Calculated properties

Al₂S₃ (Cc); r2SCAN; isochoric specific heat at 298 K 0.693 J/(g K)
Cu₄O(PO₄)₂ (Pnma); r2SCAN; isochoric specific heat at 298 K 0.564 J/(g K)
BaSr4S5 (Immm); r2SCAN+rVV10; isochoric specific heat at 298 K 0.365 J/(g K)
CaLuO(BO3) (Pnma); r2SCAN; isochoric specific heat at 298 K 0.420 J/(g K)
BaBiAlO₄ (P2₁/m); r2SCAN; isochoric specific heat at 298 K 0.312 J/(g K)
CdSnAsP (I2₁2₁2₁); r2SCAN+rVV10; isochoric specific heat at 298 K 0.275 J/(g K)
α-MnMoO4-type CrVO₄; r2SCAN+U; isochoric specific heat at 298 K 0.634 J/(g K)
Ba2ZnS3 (Pnma); r2SCAN+rVV10; isochoric specific heat at 298 K 0.323 J/(g K)
Zn₄B₆O₁₂Te (I4̄3m); r2SCAN; isochoric specific heat at 298 K 0.517 J/(g K)
Ba₂TiO₃(TeO₃) (R3); r2SCAN; isochoric specific heat at 298 K 0.382 J/(g K)
α-(UO₂)₂(C₂O₄)(OH)₂·2H₂O; r2SCAN+rVV10; isochoric specific heat at 298 K 0.454 J/(g K)
CoAl₄B₂O₁₀ (P2₁/c); r2SCAN+U; isochoric specific heat at 298 K 0.726 J/(g K)
ordered Cd₀.₇₅Zn₀.₂₅Se (P4̄3m); r2SCAN+rVV10; isochoric specific heat at 298 K 0.267 J/(g K)
TlNdS₂ (R3̄m); r2SCAN+rVV10; isochoric specific heat at 298 K 0.230 J/(g K)
RaPH (R3m); r2SCAN+rVV10; isochoric specific heat at 298 K 0.229 J/(g K)
enstatite (MgSiO₃); r2SCAN; isochoric specific heat at 298 K 0.798 J/(g K)
KCrSe₂ (R3̄m); r2SCAN; isochoric specific heat at 298 K 0.380 J/(g K)
Ag₂Sc₂HfS₆ (P3̄1m); r2SCAN; isochoric specific heat at 298 K 0.373 J/(g K)
RbAgO (I4/mmm); r2SCAN; isochoric specific heat at 298 K 0.323 J/(g K)
CaY₂ZrO₆ (R3); r2SCAN; isochoric specific heat at 298 K 0.493 J/(g K)
Zr₂Pd₂GaBi (I4̄2d); r2SCAN; isochoric specific heat at 298 K 0.212 J/(g K)
Co2(OH)3Br (C2/m); r2SCAN+U; isochoric specific heat at 298 K 0.590 J/(g K)
calcite-type VBO₃ (R3̄c); r2SCAN+U; isochoric specific heat at 298 K 0.686 J/(g K)
BaDy2O4 (Pnma); r2SCAN; isochoric specific heat at 298 K 0.283 J/(g K)
Sr₆YSc(BO₃)₆ (R3̄); r2SCAN; isochoric specific heat at 298 K 0.536 J/(g K)
Ba₂Ta₂O₇ (Cmcm); r2SCAN; isochoric specific heat at 298 K 0.293 J/(g K)
CsBe₄(BO₃)₃ (Pnma); r2SCAN; isochoric specific heat at 298 K 0.663 J/(g K)
CuFeSe₂ (P4̄2m); r2SCAN; isochoric specific heat at 298 K 0.341 J/(g K)
ordered K₂CuSb₀.₅As₀.₅ (Amm2); r2SCAN+rVV10; isochoric specific heat at 298 K 0.403 J/(g K)
K₂AsH (Cmcm); r2SCAN+rVV10; isochoric specific heat at 298 K 0.556 J/(g K)
La₄Ge₃S₁₂ (R3c); r2SCAN; isochoric specific heat at 298 K 0.372 J/(g K)
Li2HfF6 (P-31m); r2SCAN; isochoric specific heat at 298 K 0.605 J/(g K)